Simulation summary

hexagonal KO7SbZn4 [P63mc, No. 186] by DFT-r2SCAN → mean Bader basin volume (K) 18.4 Å³, mean Bader basin volume (Zn) 10.2 Å³, mean Bader basin volume (Sb) 9.1 Å³, mean Bader basin volume (O) 13.4 Å³
Na2LiPuBr6 [R3] by r²SCAN+U → mean Bader basin volume (Na) 9.9 Å³, mean Bader basin volume (Li) 4.2 Å³, mean Bader basin volume (Pu) 21.5 Å³, mean Bader basin volume (Br) 42.0 Å³
rhombohedral Ca2La2Pt3 [R-3m, No. 166] by DFT-r2SCAN → mean Bader basin volume (Ca) 13.9 Å³, mean Bader basin volume (La) 24.4 Å³, mean Bader basin volume (Pt) 34.8 Å³
Sc3RhPd2Ga3 [P-62m] by DFT-r2SCAN → mean Bader basin volume (Sc) 10.9 Å³, mean Bader basin volume (Rh) 20.6 Å³, mean Bader basin volume (Pd) 23.2 Å³, mean Bader basin volume (Ga) 17.6 Å³
BaRhPt2In4 [R-3m] by DFT-r2SCAN → mean Bader basin volume (Ba) 30.7 Å³, mean Bader basin volume (Rh) 17.8 Å³, mean Bader basin volume (Pt) 25.8 Å³, mean Bader basin volume (In) 21.2 Å³
Tl3LaY2Se6 [C2/m] by r²SCAN+rVV10 → mean Bader basin volume (Tl) 31.1 Å³, mean Bader basin volume (La) 21.9 Å³, mean Bader basin volume (Y) 15.4 Å³, mean Bader basin volume (Se) 34.9 Å³
monoclinic Ba3Ca7Sr2 [P2/m, No. 10] by DFT-r2SCAN → mean Bader basin volume (Ba) 47.6 Å³, mean Bader basin volume (Sr) 51.1 Å³, mean Bader basin volume (Ca) 51.2 Å³
Cu3SnP7 [P21/m] by DFT-r2SCAN → mean Bader basin volume (Cu) 14.7 Å³, mean Bader basin volume (Sn) 20.5 Å³, mean Bader basin volume (P) 18.5 Å³
orthorhombic Ba2N3V [Cmcm, No. 63] by DFT-r2SCAN → mean Bader basin volume (Ba) 26.1 Å³, mean Bader basin volume (V) 8.1 Å³, mean Bader basin volume (N) 18.0 Å³
monoclinic CuNb2O6 [C2/m, No. 12] by r²SCAN+U → mean Bader basin volume (Cu) 10.0 Å³, mean Bader basin volume (Nb) 9.5 Å³, mean Bader basin volume (O) 13.3 Å³
monoclinic CeGd3S4 [C2/m, No. 12] by DFT-r2SCAN → mean Bader basin volume (Ce) 21.2 Å³, mean Bader basin volume (Gd) 17.7 Å³, mean Bader basin volume (S) 26.3 Å³
tetragonal As2BaNiRh [I-4m2, No. 119] by DFT-r2SCAN → mean Bader basin volume (Ba) 26.4 Å³, mean Bader basin volume (Ni) 13.6 Å³, mean Bader basin volume (Rh) 18.8 Å³, mean Bader basin volume (As) 23.0 Å³
C14H17NO2 [P21] by r²SCAN+rVV10 → mean Bader basin volume (C) 9.1 Å³, mean Bader basin volume (H) 6.7 Å³, mean Bader basin volume (O) 16.4 Å³, mean Bader basin volume (N) 10.7 Å³
rhombohedral Ag2Ga7La3 [R-3m, No. 166] by DFT-r2SCAN → mean Bader basin volume (La) 23.1 Å³, mean Bader basin volume (Ag) 20.3 Å³, mean Bader basin volume (Ga) 19.7 Å³
triclinic Cl6HgIn2Zn2 [P-1, No. 2] by r²SCAN+rVV10 → mean Bader basin volume (Hg) 37.6 Å³, mean Bader basin volume (Zn) 12.1 Å³, mean Bader basin volume (In) 27.4 Å³, mean Bader basin volume (Cl) 29.3 Å³
monoclinic AcK2PuSe4 [P2/m, No. 10] by r²SCAN+rVV10 → mean Bader basin volume (K) 21.9 Å³, mean Bader basin volume (Ac) 25.7 Å³, mean Bader basin volume (Pu) 22.4 Å³, mean Bader basin volume (Se) 41.1 Å³
RhAl5 [Pmma] by DFT-r2SCAN → mean Bader basin volume (Rh) 35.0 Å³, mean Bader basin volume (Al) 12.7 Å³
tetragonal CaGe4Rh4Y [P4/mmm, No. 123] by DFT-r2SCAN → mean Bader basin volume (Ca) 13.4 Å³, mean Bader basin volume (Y) 15.5 Å³, mean Bader basin volume (Rh) 19.2 Å³, mean Bader basin volume (Ge) 17.6 Å³
Cu2HfGe [Cmcm] by DFT-r2SCAN → mean Bader basin volume (Cu) 13.9 Å³, mean Bader basin volume (Hf) 14.1 Å³, mean Bader basin volume (Ge) 17.4 Å³
ZrNi4In [F-43m] by DFT-r2SCAN → mean Bader basin volume (Zr) 13.2 Å³, mean Bader basin volume (Ni) 12.8 Å³, mean Bader basin volume (In) 16.5 Å³
LaAu4Sn12 [Im-3] by DFT-r2SCAN → mean Bader basin volume (La) 26.9 Å³, mean Bader basin volume (Au) 25.8 Å³, mean Bader basin volume (Sn) 26.1 Å³
orthorhombic As2NiPd2V [Pmc21, No. 26] by DFT-r2SCAN → mean Bader basin volume (V) 10.8 Å³, mean Bader basin volume (Ni) 11.7 Å³, mean Bader basin volume (Pd) 16.3 Å³, mean Bader basin volume (As) 16.4 Å³
Nd(NO3)(SO4)·3H2O [P21/m] by r²SCAN+rVV10 → mean Bader basin volume (N) 5.6 Å³, mean Bader basin volume (H) 1.8 Å³, mean Bader basin volume (Nd) 15.5 Å³, mean Bader basin volume (S) 3.5 Å³, mean Bader basin volume (O) 15.3 Å³
orthorhombic Cu2Gd [Imma, No. 74] by DFT-r2SCAN → mean Bader basin volume (Gd) 18.0 Å³, mean Bader basin volume (Cu) 17.9 Å³
monoclinic AgBa8O2 [C2/c, No. 15] by r²SCAN+rVV10 → mean Bader basin volume (Ba) 57.9 Å³, mean Bader basin volume (Ag) 58.3 Å³, mean Bader basin volume (O) 19.1 Å³
Pa2H2SeS [P-3m1] by DFT-r2SCAN → mean Bader basin volume (Pa) 19.6 Å³, mean Bader basin volume (H) 6.2 Å³, mean Bader basin volume (Se) 25.6 Å³, mean Bader basin volume (S) 21.5 Å³
monoclinic Ba3Br2O2 [C2/m, No. 12] by r²SCAN+rVV10 → mean Bader basin volume (Ba) 28.0 Å³, mean Bader basin volume (O) 19.1 Å³, mean Bader basin volume (Br) 42.4 Å³
CoRu2Ga3 [P4/mmm] by DFT-r2SCAN → mean Bader basin volume (Co) 12.2 Å³, mean Bader basin volume (Ru) 16.1 Å³, mean Bader basin volume (Ga) 11.1 Å³
tetragonal CaK2Sb2Yb [P-4m2, No. 115] by r²SCAN+rVV10 → mean Bader basin volume (K) 26.7 Å³, mean Bader basin volume (Ca) 16.4 Å³, mean Bader basin volume (Yb) 21.9 Å³, mean Bader basin volume (Sb) 67.8 Å³
trigonal O6Sc2W [P321, No. 150] by DFT-r2SCAN → mean Bader basin volume (Sc) 8.5 Å³, mean Bader basin volume (W) 8.5 Å³, mean Bader basin volume (O) 13.3 Å³
orthorhombic CaMg2Pt [Cmcm, No. 63] by DFT-r2SCAN → mean Bader basin volume (Ca) 15.6 Å³, mean Bader basin volume (Mg) 12.8 Å³, mean Bader basin volume (Pt) 49.4 Å³
cubic AmCl6Cs2Li [Fm-3m, No. 225] by r²SCAN+rVV10 → mean Bader basin volume (Cs) 37.1 Å³, mean Bader basin volume (Li) 3.7 Å³, mean Bader basin volume (Am) 19.2 Å³, mean Bader basin volume (Cl) 32.0 Å³